DFT results

DFT (r2SCAN) predicts that SrTiGeO5 (space group Cc, #9) has a formation enthalpy of -2.9 eV per atom.
DFT (r2SCAN) predicts that MgGa2Te2Se2 (space group P1, #1) has a formation enthalpy of -0.8 eV per atom.